Within HSE06, an In vacancy near the interface of pseudomorphic In0.5Ga0.5As on InP(001) (6.7 Å into the InP from interface 1, at a site bonded to 4 P) (remark: one site in one model; one charge is only metastable; the defect moves or rebonds away from this site; this method missed its lab check; includes rebonding) is found to have a vertical level above valence band of In0.5Ga0.5As (charge 0 to +1) of 0.37 eV, a relaxation energy after the vertical transition (charge 0 to +1) of 0.47 eV and a mass-weighted displacement ΔQ between the charge states (+1/0) of 25.2 amu^½ Å.